DFT results

6H-GeC, starting from the P63mc structure by PBE+D3(BJ) -> calculated smallest valence-to-conduction band gap at the same k-point 3.218 eV